| Crystal | Space group | Case | Theory | Remark | Formation energy [eV/atom] |
|---|---|---|---|---|---|
| Li2MgS4Ti | I-4, tetragonal | - | mBEEF | doubtful: it includes the strain energy of another functional's geometry | -1.53 |
| Cu5Ni3 | Cmmm, orthorhombic | - | SevenNet-0 (machine-learned potential) | - | 0.03 |
| Au2MoO4 | Fd-3m, cubic | - | LDA | doubtful: it includes the strain energy of another functional's geometry | -0.89 |
| NbPt3 | Pm-3m, cubic | - | HSE06 | - | -0.62 |
| ordered K0.5Li1.5S | R-3m, rhombohedral | - | r2SCAN | - | -1.39 |
| C36H30Te6 | P-1, triclinic | - | rVV10 | - | 0.05 |
| Ge2H12Ga2N2 | P21/c | - | vdW-DF3-opt1 | doubtful: it includes the strain energy of another functional's geometry | -0.09 |
| ordered Mg0.75Hg0.25S0.75Se0.25 | Amm2, orthorhombic | - | HSE06 | - | -1.18 |
| Pd6TiY2 | P6/mmm, hexagonal | - | HSE06 | doubtful: it includes the strain energy of another functional's geometry | -0.64 |
| Cd2MgS2Se | I4mm, tetragonal | - | HSE06 | doubtful: it includes the strain energy of another functional's geometry | -0.88 |
| Ag2Al6CoNi | Amm2, orthorhombic | - | BEEF-vdW | doubtful: it includes the strain energy of another functional's geometry | -0.14 |
| PdPtSi2 | R3m, rhombohedral | - | PET-OMat-S (machine-learned potential) | - | -0.33 |
| As6Cu6Hf2Zr | P-31m, trigonal | - | PBEsol | - | -0.45 |
| BS2SeY4 | Imma, orthorhombic | Imma chemical order, 62% hetero-pairs | r2SCAN | - | -1.77 |
| Fe3Ni2PtRh2 | Cm, monoclinic | - | HSE06 | doubtful: it includes the strain energy of another functional's geometry | -0.28 |
| NiPdPt2Sc4 | R-3m, rhombohedral | - | mBEEF | - | -1.08 |